DFT results

amorphous InGaZnO4 (cooled at 270 K/ps), Zn atom (bonded to 4 O; 3.84 Å from the defect) at an O vacancy (charge +2; the missing O was bonded to 2 In and 1 Zn; nearest metals Zn at 2.0 Å, In at 2.5 Å, In at 2.6 Å, Zn at 2.8 Å and Zn at 3.0 Å) by DFT (r2SCAN) (remark: such values missed their lab check; a learned potential made the glass; includes a lasting rearrangement of the glass) -> ⁶⁷Zn NMR quadrupolar coupling parameter C_Q -27.5 MHz, electric-field-gradient (EFG) asymmetry η 0.50